Calculated properties

## the gas-phase dissociative electron attachment e⁻ + Ir(SiH3)(CO)4 → Ir(SiH3)(CO)3⁻ + CO
PBE0-D3(BJ)//ωB97X-D3(BJ) results
remark: not checked against measurements
minimum energy thermochemically required for the reaction at 0 K: -0.73 eV

## a single Mo adatom on Ru(0001) under 1.5% of biaxial tension
RPBE results
remark: not checked against measurements
minimum activation energy for surface diffusion by hopping: 0.547 eV